Al3Pt5 (space group Pbam, no. 55), Ir at the Pt position (next to 5 Al and 7 Pt), substitution level 1/20 by DFT (r2SCAN) -> substitution energy E_sub 0.37 eV
Zn3Al2Te6 (space group R3) by hybrid DFT (HSE06) -> theoretical widest DOS gap near the Fermi level EF 2.433 eV, theoretical energy gap between occupied and unoccupied states 2.433 eV
ZnAu2PtSc4(11-20) (space group R-3m, no. 166), film thickness 4.7 Å by DFT (r2SCAN) -> average DOS within approximately ±0.2 eV of the Fermi level 0.906 states/eV per atom
A15 Mo3Al (space group Pm-3n), In substituting for Al, 25% In by DFT (r2SCAN) -> lattice parameter a 4.984 Å, mean distance between the dopant and its 12 nearest neighbours 2.827 Å, relative change in volume per atom 2.274 %
Ni3Pd2Co2 (space group Imm2, no. 44) by DFT (LDA) -> average DOS within approximately ±0.2 eV of the Fermi level 1.161 states/eV per atom, spin polarisation of the electronic states near the Fermi level -74.46 %, max. atomic spin moment ms 1.785 μ_B
PbIn9Ag2 (space group C2/m, no. 12), distant pair by DFT (r2SCAN) (remark: doubtful: the k-mesh, or the interpolation on it, may be too coarse) -> defect–defect interaction energy (negative if attractive) -0.123 eV
Sr3NBi (space group Pm-3m, no. 221), Ge at the N position, substitution level 1/7 by BEEF-vdW (remark: doubtful: it includes the strain energy of another functional's geometry) -> substitution energy E_sub 2.58 eV
Pt2AuSn4, (0001) film, about 9 Å thick (on the ordered crystal's own axes), with Si for the outermost Sn by MVS -> work function φ 4.92 eV
Pt5Co3 (space group Cmmm, no. 65), neutral missing Pt atom (site 2 of 3), supercell of 32 atoms by DFT-PBEsol -> average DOS within approximately ±0.4 eV of the Fermi level 1.260 states/eV per atom, spin polarisation of the electronic states near the Fermi level -47.50 %, cell spin magnetic moment 29.34 μ_B, max. atomic spin moment ms 1.963 μ_B
Al4Mn(110) (space group I4/m, no. 87), film thickness 4.4 Å by WC -> magnetic moment 0.50 Bohr magnetons per atom
Ni3Sr2, (100)-oriented film, approximately 8 Å thick, with Ba on the outermost Sr sites by DFT-PBEsol -> average DOS within approximately ±0.2 eV of the Fermi level 1.034 states/eV per atom, spin polarisation of the electronic states near the Fermi level -38.99 %, max. atomic spin moment ms 0.243 μ_B
PtNiCu2Al6 (space group P3m1), Ga substituting for Al (site 6 of 6), 1 in 24 by DFT-PBEsol (remark: doubtful) -> average DOS within approximately ±0.4 eV of the Fermi level 0.200 states/eV per atom